Q: What does PBE+D3(BJ) give for lithium selenate (No. 63)?
A: The electron band mass is 0.75 m_0.

Task: estimate the r²SCAN+D3(BJ) result for Bi2Te2Se (No. 166) (remark: doubtful: it includes the strain energy of another functional's geometry).
Answer: ΔH_f -0.3 eV/atom
When it is measured, the formation enthalpy is -112 kJ/mol, or -0.232 eV/atom.

Q: What does HSE06 give for K2ZnCdO3 (potassium zinc cadmium oxide) (No. 4) (remark: doubtful: it includes the strain energy of another functional's geometry)?
A: The energy of mixing ΔE_mix (reference states: K2Cd2O3 and K2Zn2O3, both in space group P21/c) is -2.006 meV atom⁻¹.

Task: estimate the PBEsol result for substitutional molybdenum on the tungsten site in tungsten digermanide (No. 139) (1/9 substitution).
Answer: cell length a 3.304 Å, c-axis lattice parameter 8.202 Å, average bond length at the dopant site (10 nearest neighbors) 2.704 Å and relative change in volume per atom -0.073 %

Task: estimate the CHGNet 0.3.0 (machine-learned potential) result for the (110) surface plane of Hf-V-Rh compound Hf2VRh (No. 123) (film thickness 9.1 Å).
Answer: surface energy 1.2 J/m2

Task: estimate the RPBE result for a nickel monophosphide(010) slab (No. 61) (film thickness 10.3 Å) (remark: doubtful: it includes the strain energy of another functional's geometry).
Answer: surface energy 0.7 J/m2

Q: What does PBE+D3(BJ) give for substitutional antimony on the selenium site (site 2 of 4) in ordered W0.5Mo0.5Se2 (No. 164) (1/24 substitution)?
A: The cell length a is 3.287 Å, the c-axis lattice parameter is 25.53 Å, the average bond length at the dopant site (3 nearest neighbors) is 2.744 Å and the relative change in volume per atom is 0.532 %.

Task: estimate the SevenNet-l3i5 (machine-learned potential) result for a neutral aluminum vacancy defect (site 3 of 4) in ordered In0.2Al0.8Sb (No. 1) (30-atom host supercell, chemical potentials taken from the elemental phases).
Answer: defect formation enthalpy ΔH_f 1.3 eV

Task: estimate the revPBE result for a 4H-germanium(0001) slab (hydrogen-terminated film, 20.0 Å thick).
Answer: electron affinity 4.2 eV

Q: What does PBEsol give for ScAlTaNbO8 (No. 8)?
A: The energy of mixing ΔE_mix (reference states: Al2TaNbO8 and Sc2TaNbO8, both in space group Cm) is 30.56 meV atom⁻¹.

Task: estimate the SevenNet-l3i5 (machine-learned potential) result for the Mo-Cr-Al compound MoCrAl (No. 107).
Answer: polycrystalline shear modulus in the Voigt-Reuss-Hill approximation 57.97 GPa, E_Hill 156.2 GPa, elastic modulus C11 211.8 GPa, elastic modulus C12 160.1 GPa, elastic modulus C13 131.7 GPa and elastic modulus C33 268.3 GPa

Task: estimate the LAK result for substitutional yttrium on the hafnium site (4-fold site) in ordered HfSn0.5Si0.5O4 (No. 119) (1/4 substitution).
Answer: total magnetization of the cell 1 Bohr magnetons and max. atomic spin moment m_s 0.082 Bohr magnetons

Task: estimate the r2SCAN result for LiAgTa2O6 (lithium silver tantalum oxide) (No. 155).
Answer: electron band mass 0.61 m_0

Task: estimate the PET-OMat-S (machine-learned potential) result for a neutral tellurium interstitial in WCrTe4 (tungsten chromium telluride) (No. 187) (24-atom host supercell, chemical potentials taken from the elemental phases) (remark: doubtful: it includes the strain energy of another functional's geometry).
Answer: defect formation enthalpy ΔH_f 2.1 eV

Task: estimate the r2SCAN result for the (010) surface of Hf3ZrN4 (C2/m) (8.0 Å film).
Answer: near-Fermi-level density of states (DOS, window half-width ≈ 0.2 eV) 0.497 states/eV per atom

Q: What does PBE give for a neutral nitrogen vacancy defect in disilicon dinitride oxide (No. 36) (periodic cell with 40 atoms)?
A: The total magnetization of the cell is 1 Bohr magnetons and the max. atomic spin moment m_s is 0.060 Bohr magnetons.

Task: estimate the PBE+D3(BJ) result for a clinopyroxene magnesium metagermanate(001) slab (film thickness 7.7 Å) (remark: doubtful: it includes the strain energy of another functional's geometry).
Answer: surface energy 1.6 J/m2

Q: What does SCAN give for a sheet of W4SSe7 (Cm) (2 layers) (remark: doubtful)?
A: The electron affinity is 3.7 eV.

Q: What does r2SCAN give for the (101) surface plane of YCo2B2 (yttrium cobalt boride) (No. 139) (film thickness 6.6 Å)?
A: The work function φ is 4.9 eV.

Q: What does r2SCAN give for the (10-10) surface of TiNbRu4Al2 (R-3m) (5.0 Å film) (remark: doubtful: it includes the strain energy of another functional's geometry)?
A: The surface energy is 3.0 J/m2.

Task: estimate the HSE06 result for a neutral hafnium vacancy defect in a sheet of HfSSe (periodic cell with 36 atoms).
Answer: valence band maximum below the vacuum level 6.5 eV

Task: estimate the r2SCAN result for Mn3Co2IrGe6 (manganese cobalt iridium germanide) (No. 65).
Answer: near-Fermi-level density of states (DOS, window half-width ≈ 0.4 eV) 0.472 states/eV per atom, spin polarization ratio near the Fermi energy -15.32 % and max. atomic spin moment m_s 2.432 Bohr magnetons

Q: What does AM05 give for HfSnO4 (hafnium tin oxide) (No. 109)?
A: The calculated largest spacing between adjacent energy levels near the Fermi level is 2.080 eV and the calculated E_LUMO − E_HOMO is 2.080 eV.

Q: What does PBE give for wurtzite GaP (P63mc) (remark: doubtful: it includes the strain energy of another functional's geometry)?
A: The ΔH_f is -0.4 eV/atom.
Experiment gives GaP (sphalerite, F-43m) a formation enthalpy of -24.4 kcal/mol, or -0.529 eV/atom (298 K, dissociation pressure).